Calculated properties

At the DFT (r2SCAN) level, an O atom (bonded to 1 In, 1 Ga and 1 Zn; 3.07 Å from the defect) at interstitial H (charge -1; as H on metal; nearest metals Zn at 1.6 Å, Ga at 2.6 Å, Ga at 2.7 Å, Ga at 3.1 Å and Ga at 3.1 Å) in amorphous multicomponent oxide with In, Ga and Zn cations in a mole ratio of 2:3:1 (remark: such values missed their lab check; a learned potential made the glass; usually not the lowest form at this charge) shows a ¹⁷O quadrupolar coupling constant C_Q of -4.98 MHz and a quadrupole asymmetry parameter η of 0.42. At the HSE06 on r²SCAN geometries level, an O atom (bonded to 1 In, 2 Ga and 1 Zn at 1.91 to 2.13 Å) in amorphous InGaZnO4 (cooled at 3 K/ps) (defect-free, quenched sample 1) (remark: such values missed their lab check; a learned potential made the glass; the sign means little, as η is near 1) shows a ¹⁷O quadrupolar coupling constant C_Q of 3.47 MHz.